{"compound": "InGaZnO4 in a low-density amorphous state at 5.53 g/cm³", "system": "O atom (bonded to 2 In and 2 Zn; 3.30 Å from the defect) at an O vacancy (charge +2; the missing O was bonded to 3 In; nearest metals In at 2.3 Å, In at 2.4 Å, In at 3.0 Å, Ga at 3.5 Å and In at 3.6 Å)", "method": "LAK on r2SCAN geometries", "remark": "such values missed their lab check; a learned potential made the glass; includes a lasting rearrangement of the glass", "electric quadrupole coupling constant C_Q of the O-17 nucleus [MHz]": 1.01}
{"compound": "amorphous indium gallium zinc oxide with an atomic ratio of In:Ga:Zn = 2:1:2", "system": "O atom (of a hydroxyl; neighbours Ga at 2.04 Å (which has 5 O), Ga at 2.07 Å (5 O), Zn at 2.13 Å (5 O); H at 0.974 Å; 0.97 Å from the defect) at interstitial H (charge +1; as a hydroxyl; nearest metals Ga at 2.3 Å, Zn at 2.4 Å, Ga at 2.5 Å, Ga at 2.9 Å and In at 3.3 Å)", "method": "LAK on r2SCAN geometries", "remark": "such values missed their lab check; a learned potential made the glass; includes a lasting rearrangement of the glass", "electric quadrupole coupling constant C_Q of the O-17 nucleus [MHz]": -5.30, "electric field gradient asymmetry parameter": 0.53}
{"compound": "amorphous indium gallium zinc oxide with an atomic ratio of In:Ga:Zn = 2:2:1", "system": "O atom (bonded to 2 In and 1 Zn at 1.91 to 2.14 Å), quenched, defect-free, sample ID 7", "method": "LAK on r2SCAN geometries", "remark": "such values missed their lab check; a learned potential made the glass", "electric quadrupole coupling constant C_Q of the O-17 nucleus [MHz]": 2.88}
{"compound": "amorphous In-Ga-Zn oxide (In:Ga:Zn = 5:1:3)", "system": "O atom (bonded to 2 In and 2 Zn; 2.67 Å from the defect) at an O vacancy holding two H (charge 0; as two H on metals; the missing O was bonded to 2 In and 1 Zn; nearest metals In at 2.1 Å, In at 2.1 Å, Zn at 2.2 Å, In at 3.2 Å and Zn at 3.2 Å)", "method": "HSE06 on r2SCAN geometries", "remark": "such values missed their lab check; a learned potential made the glass", "electric quadrupole coupling constant C_Q of the O-17 nucleus [MHz]": 3.36}
{"compound": "amorphous indium gallium zinc oxide with an atomic ratio of In:Ga:Zn = 5:1:6", "system": "O atom (bonded to 1 In and 2 Ga at 1.85 to 2.17 Å), quenched, defect-free, sample ID 3", "method": "HSE06 on r2SCAN geometries", "remark": "such values missed their lab check; a learned potential made the glass", "electric quadrupole coupling constant C_Q of the O-17 nucleus [MHz]": 5.89}
{"compound": "amorphous In-Ga-Zn oxide (In:Ga:Zn = 1:1:2)", "system": "O atom (bonded to 1 In and 3 Zn; 3.31 Å from the defect) at an O vacancy holding one H (charge -1; as H on metal; the missing O was bonded to 1 In, 1 Ga and 2 Zn; nearest metals Zn at 2.1 Å, In at 2.3 Å, Zn at 2.3 Å, Ga at 2.5 Å and Ga at 3.4 Å)", "method": "HSE06 on r2SCAN geometries", "remark": "such values missed their lab check; a learned potential made the glass; metals trap two of the electrons, and in HSE06 such forms are almost never as stable as charge +1; includes a lasting rearrangement of the glass", "electric quadrupole coupling constant C_Q of the O-17 nucleus [MHz]": 3.43}
{"compound": "amorphous oxide of In and Ga in the atomic ratio 1:5", "system": "O atom (bonded to 2 In and 1 Ga; 3.99 Å from the defect) at an O vacancy (charge +2; the missing O was bonded to 1 In and 3 Ga; nearest metals In at 2.0 Å, Ga at 2.2 Å, Ga at 2.4 Å, Ga at 2.8 Å and Ga at 3.3 Å)", "method": "LAK on r2SCAN geometries", "remark": "such values missed their lab check; a learned potential made the glass; includes a lasting rearrangement of the glass", "electric quadrupole coupling constant C_Q of the O-17 nucleus [MHz]": 5.36}
{"compound": "amorphous indium gallium zinc oxide with an atomic ratio of In:Ga:Zn = 2:1:1", "system": "O atom (bonded to 3 In and 1 Ga at 1.94 to 2.33 Å), quenched, defect-free, sample ID 2", "method": "r2SCAN with semicore states", "remark": "such values missed their lab check; a learned potential made the glass", "electric quadrupole coupling constant C_Q of the O-17 nucleus [MHz]": -1.39}